crystal; symmetry; system; functional; result
AgSe3SrTm; No. 11; -; r2SCAN+rVV10; "avg. Bader charge (Ag) 0.12 e; avg. Bader charge (Sr) 1.53 e; avg. Bader charge (Tm) 1.90 e; avg. Bader charge (Se) -1.18 e"
Au2BiNa4P; No. 38; -; r2SCAN meta-GGA; "electric field gradient V_zz at Bi -30.2 ×10²¹ V/m²; Bi-site field-gradient asymmetry parameter 0.90; magnitude of e²qQ/h at the Bi site 308 MHz; highest ν_NQR(Bi) 47.7 MHz; electric field gradient V_zz at P -3.62 ×10²¹ V/m²; P-site field-gradient asymmetry parameter 0.37"
Ag4La5Sn; No. 123; -; r2SCAN meta-GGA; total spin magnetic moment with spin-orbit coupling 0.58 μB per formula unit
BNpOP; No. 26; -; r2SCAN meta-GGA; magnitude of the Np spin magnetic moment with spin-orbit coupling 3.21 μ_B
AgAu2Ba; No. 166; -; r2SCAN meta-GGA; ΔH_f -0.6 eV atom⁻¹
AlHfPt5; No. 123; -; r2SCAN meta-GGA; "Hf 5d partial density of states at the Fermi level per eV per Hf atom 0.18; Pt 5d partial density of states at the Fermi level per eV per Pt atom 0.27; Al 3p partial density of states at the Fermi level per eV per Al atom 0.13"
C12H14Cl2N2OS; P-1; -; r2SCAN+rVV10; "second-order elastic constant C24 1.1 GPa; second-order elastic constant C25 3.2 GPa; second-order elastic constant C26 2.6 GPa; second-order elastic constant C34 1.2 GPa; second-order elastic constant C35 1.9 GPa; second-order elastic constant C36 -0.6 GPa"
Rb2PbU3S8; R3m; -; r2SCAN+rVV10; net magnetization 0.15 T
shimazakiite-4O (dicalcium diborate); -; -; r2SCAN meta-GGA; "average Bader volume per Ca atom 12.0 Å3; average Bader volume per B atom 1.6 Å3; average Bader volume per O atom 16.2 Å3"
IrLa2O5; No. 87; -; r2SCAN meta-GGA; average spin moment per Ir atom including induced moments 2.56 μ_B
Bi2MgS4; No. 227; -; r2SCAN shifted to the HSE06 gap + spin-orbit coupling; "coefficient of direct absorption for 589 nm light 0.00 per μm; ideal solar cell efficiency for a 0.5 μm thick absorber with direct absorption only 11.6 %"
CaIr9Y2; No. 166; -; r2SCAN meta-GGA; "Im ε_inter at ħω = 3 eV 16; Im ε_inter at ħω = 5 eV 7.5"
Au4MgSrZn2; No. 166; -; r2SCAN meta-GGA; "Im ε_inter at ħω = 0.5 eV 72; Im ε_inter at ħω = 0.75 eV 35; Im ε_inter at ħω = 1 eV 43; Im ε_inter at ħω = 1.25 eV 32; Im ε_inter at ħω = 1.5 eV 23; Im ε_inter at ħω = 2 eV 11"
La5Sn13; No. 71; -; r2SCAN meta-GGA; "number of 5d electrons per lanthanum atom in filled states 2.3; occupied La 5d band center relative to the Fermi level -2.08 eV; number of 4f electrons per lanthanum atom in filled states 0.1; occupied La 4f band center relative to the Fermi level -1.37 eV; number of 5s electrons per tin atom in filled states 1.4; occupied Sn 5s band center relative to the Fermi level -6.97 eV"
InRh3V2; No. 123; -; r2SCAN meta-GGA; "V 3d partial density of states at the Fermi level per eV per V atom 1.05; Rh 4d partial density of states at the Fermi level per eV per Rh atom 0.37; In 5s partial density of states at the Fermi level per eV per In atom 0.028; In 5p partial density of states at the Fermi level per eV per In atom 0.11"
F8Lu2Pb; No. 12; -; HSE06 hybrid DFT; theoretical electronic band gap 7.4 eV
Ag2AsBaSe4; No. 23; -; r2SCAN+rVV10; "average Bader volume per Ag atom 22.2 Å3; average Bader volume per Ba atom 27.2 Å3; average Bader volume per As atom 18.9 Å3; average Bader volume per Se atom 30.9 Å3"
CaGe2RhZn; No. 119; -; r2SCAN meta-GGA; "bare plasma frequency ω_pl 4.59 eV; Fermi-surface rms average of v_F 5.35 ×10⁵ m/s; figure of merit ρ_0λ 13.2 ×10⁻¹⁶ Ω m²; lowest Drude plasma frequency 4.41 eV; ω_p,max 4.67 eV; resistivity scaling figure of merit ρλ for the best axis 12.5 ×10⁻¹⁶ Ω m²"
PdAg2; I4/mmm; -; r2SCAN meta-GGA; ΔH_f -0.1 eV atom⁻¹
AuBi2Ca; No. 129; -; r2SCAN+rVV10; "Ca 3d partial density of states at the Fermi level per eV per Ca atom 0.27; Au 5d partial density of states at the Fermi level per eV per Au atom 0.11; Bi 6s partial density of states at the Fermi level per eV per Bi atom 0.023; Bi 6p partial density of states at the Fermi level per eV per Bi atom 0.59"
Ru5V3; No. 55; 99Ru Mössbauer resonance; r2SCAN meta-GGA; ⟨δ⟩ relative to Ru metal 0.02 mm/s
AlCa3N3; No. 64; -; r2SCAN meta-GGA; "number of 3p electrons per aluminum atom in filled states 0.9; occupied Al 3p band center relative to the valence band maximum -2.63 eV; number of 2p electrons per nitrogen atom in filled states 4.8; occupied N 2p band center relative to the valence band maximum -1.57 eV"
Si6Ti5V5; No. 38; -; r2SCAN meta-GGA; "V–V nearest-neighbor distance 2.45 Å; first-neighbor distance r(V–Si) 2.50 Å; first-neighbor distance r(Ti–Si) 2.53 Å"
C16H12Br2CuN4; P-1; -; HSE06 hybrid DFT; theoretical electronic band gap 2.8 eV
BaMg2Sn2; No. 139; -; r2SCAN meta-GGA; "Im ε_inter at ħω = 3 eV 15; Im ε_inter at ħω = 5 eV 5.5"
Cr2Pd9V; No. 123; -; r2SCAN meta-GGA; "second-order elastic constant C11 218 GPa; second-order elastic constant C12 151 GPa; second-order elastic constant C13 145 GPa; second-order elastic constant C33 217 GPa; second-order elastic constant C44 96.0 GPa; second-order elastic constant C66 103 GPa"
CrLiS4U; No. 74; -; r2SCAN meta-GGA; "net magnetization 0.39 T; spin polarization at the Fermi level 100 %"
AgTe2Y; No. 5; -; r2SCAN+rVV10; "first-neighbor distance r(Ag–Te) 2.82 Å; first-neighbor distance r(Y–Te) 3.03 Å"
AgLaMg11; No. 12; -; r2SCAN meta-GGA; "average Bader volume per La atom 29.7 Å3; average Bader volume per Mg atom 15.8 Å3; average Bader volume per Ag atom 63.7 Å3"
PdY4; No. 122; -; r2SCAN meta-GGA; "avg. Bader charge (Y) 0.75 e; avg. Bader charge (Pd) -2.87 e"
TiCo2Rh; P4/mmm; -; r2SCAN meta-GGA; bulk modulus K 196 GPa
TaTe4W; No. 8; -; r2SCAN+rVV10; "L* (CIELAB colour) 66; redness (a*) 2; b* value -4; chroma C* 4"